* titanium oxide (TiO2) in P4_2/mnm, (101) slab, rutile-type structure, 17.4 Å slab, cut between atomic planes 0.97 Å apart, with O outermost on both sides, reconstructed in a cell of 5.46 × 9.19 Å, for the Ti atom 0.95 Å below the outermost atom: DFT (r2SCAN) (remark: may depend on the slab's thickness) Bader charge 2.27 e, shortest Ti-O distance 1.778 Å
* calcium oxide (CaO) in Fm-3m, (110) slab, 15.2 Å thick slab, stepped cleavage, 4.79 × 6.78 Å surface cell, O atom 0.01 Å below the topmost atom: DFT (r2SCAN) Bader charge -1.54 e, shortest O-Ca distance 2.241 Å
* BN in F-43m, (110) surface, 19.1 Å slab, cut between atomic planes 1.28 Å apart, with B and N outermost on both sides, reconstructed in a cell of 2.55 × 7.22 Å, for the B atom 0.59 Å below the outermost atom: DFT (r2SCAN) Bader charge 2.25 e, shortest B-N distance 1.457 Å
* FeAl in Pm-3m, (111) surface, 16.4 Å slab, with a stepped cut in a cell of 4.02 × 6.96 Å, for the Fe atom 1.02 Å below the outermost atom: DFT (r2SCAN) (remark: a lower, probably false magnetic state was set aside) Bader charge -2.08 e, shortest Fe-Al distance 2.344 Å
* titanium carbide (TiC) in Fm-3m, (210) slab, 15.5 Å slab model cleaved along a stepped path, 4.33 Å by 9.68 Å cell, C atom 0.92 Å deeper than the atom nearest the vacuum on one side: DFT (r2SCAN) (remark: may depend on the slab's thickness) Bader charge -1.75 e, shortest C-Ti distance 1.964 Å
* intermetallic NiGa in Pm-3m, (111) slab, 16.6 Å thick slab, stepped cleavage, 4.07 × 7.05 Å surface cell, Ga atom 0.37 Å below the topmost atom: DFT (r2SCAN) Bader charge 0.26 e, shortest Ga-Ni distance 2.372 Å
* Ir in Fm-3m, (210) slab, 15.5 Å slab, with a stepped cut in a cell of 4.71 × 7.19 Å at 77°, for the outermost Ir atom: DFT (r2SCAN) Bader charge -0.09 e, shortest Ir-Ir distance 2.554 Å
* SiO2 in P3_121, (10-10) slab, α-quartz structure, 17.0 Å slab, a corrugated cut whose sides interlock by 1.15 Å, with O outermost on both sides, reconstructed in a cell of 7.31 × 7.31 Å at 96°, on one of the slab's two faces, for the Si atom 1.14 Å below the outermost atom: DFT (r2SCAN) (remark: the slab may have begun to change phase, so it may depend on the thickness; may depend on the slab's thickness) Bader charge 3.22 e, shortest Si-O distance 1.631 Å